First-principles data

La4AgAl (P4/mmm) was studied in vdW-DF3-opt2, where its density of states within about 0.2 eV of the Fermi level equals 1.220 states/eV per atom.
Within r2SCAN+D3(BJ), a sheet of Ti₂PS₂ (R3̄m, no. 166) (2 layers) is found to have a density of states within about 0.2 eV of the Fermi level of 0.465 states/eV per atom.
A (001) film of indium vanadate (InVO₄) (about 7 Å thick, with S for the outermost O) was studied in mTASK, where its density of states within about 0.2 eV of the Fermi level equals 0.270 states/eV per atom, its spin polarisation near the Fermi level equals 78.80 % and its largest spin moment on one atom equals 1.397 μB.
Within PBEsol, a ZrMoGe(001) slab (Pnma, no. 62) (8.3 Å film) is found to have a density of states within about 0.2 eV of the Fermi level of 0.657 states/eV per atom.
The (100) surface of Cu3Ge (I4/mmm) (3.7 Å film) was studied in HSE06, where its density of states within about 0.2 eV of the Fermi level equals 0.265 states/eV per atom.
Within r2SCAN, the (110) surface of Y3Rh2In (P4/mmm) (7.2 Å film) (remark: doubtful) is found to have a density of states within about 0.2 eV of the Fermi level of 0.771 states/eV per atom.
Within LDA, a TiNbO₄(100) slab (Pmma, no. 51) (3.9 Å film) is found to have a density of states within about 0.2 eV of the Fermi level of 0.581 states/eV per atom, a spin polarisation near the Fermi level of -9.63 % and a largest spin moment on one atom of 0.311 μB.
Within PBEsol, BaPdZnAl (R3m, no. 160) is found to have a density of states within about 0.2 eV of the Fermi level of 0.726 states/eV per atom, a mean Fermi velocity of 4.906 10⁵ m/s, a shear modulus (Hill average) of 19.72 GPa, a Young's modulus (Hill average) of 52.70 GPa, an elastic constant C11 of 122.3 GPa and an elastic constant C12 of 49.00 GPa.
A (10-10) film of MgRh₂ (about 13 Å thick, with In for the outermost Mg) was studied in PBEsol, where its density of states within about 0.2 eV of the Fermi level equals 0.859 states/eV per atom.
Sc₄RhInGa₂ (R3̄m, no. 166) was studied in r2SCAN+SOC, where its density of states within about 0.2 eV of the Fermi level equals 0.450 states/eV per atom.
Within r2SCAN, a SrPd₅Bi₂(001) slab (Immm, no. 71) (5.7 Å film) is found to have a density of states within about 0.2 eV of the Fermi level of 0.806 states/eV per atom.
Within optB88-vdW, CaScTaIr₂ (I4̄m2, no. 119) is found to have a density of states within about 0.2 eV of the Fermi level of 0.712 states/eV per atom.
Within PBEsol, a (001) film of LaPd₄Sn₆ (about 10 Å thick (on the ordered crystal's own axes), with Pb for the outermost Sn) is found to have a density of states within about 0.2 eV of the Fermi level of 0.468 states/eV per atom.
Within HSE06, a ZrPtIn(110) slab (F4̄3m, no. 216) (4.5 Å film) is found to have a density of states within about 0.2 eV of the Fermi level of 0.981 states/eV per atom.
Within r2SCAN, a CoNi₃(112̄0) slab (P6̄m2, no. 187) (4.9 Å film) is found to have a density of states within about 0.2 eV of the Fermi level of 0.887 states/eV per atom, a spin polarisation near the Fermi level of -72.72 % and a largest spin moment on one atom of 2.121 μB.
Within TM, Mg₃PdAu (Cmcm, no. 63) is found to have a density of states within about 0.2 eV of the Fermi level of 0.302 states/eV per atom.
Within r2SCAN, a CaIrNiP₂(100) slab (I4̄m2, no. 119) (9.9 Å film) is found to have a density of states within about 0.2 eV of the Fermi level of 0.481 states/eV per atom.
Within HSE06, a Sc₂Zr₃C₄(001) slab (C2/m, no. 12) (14.1 Å film) is found to have a density of states within about 0.2 eV of the Fermi level of 0.389 states/eV per atom.
Within PBEsol, the (100) surface of La3Ir (Pnma) (11.0 Å film) is found to have a density of states within about 0.2 eV of the Fermi level of 1.323 states/eV per atom.
Within HSE06, La₄ZnAl₂ (R3̄m, no. 166) is found to have a density of states within about 0.2 eV of the Fermi level of 0.805 states/eV per atom.
an AuAgSb(110) slab (F4̄3m, no. 216) (13.6 Å film) was studied in optB86b-vdW, where its density of states within about 0.2 eV of the Fermi level equals 0.393 states/eV per atom.
Within r2SCAN, Sr₂Ag₆In (P3̄m1, no. 164) (remark: doubtful) is found to have a density of states within about 0.2 eV of the Fermi level of 0.459 states/eV per atom.
Within PBEsol, Ag₂Sn (I4/mmm, no. 139) is found to have a density of states within about 0.2 eV of the Fermi level of 0.315 states/eV per atom.
Within r2SCAN, an AgInSn(112̄0) slab (R3m, no. 160) (5.0 Å film) (remark: doubtful) is found to have a density of states within about 0.2 eV of the Fermi level of 0.486 states/eV per atom.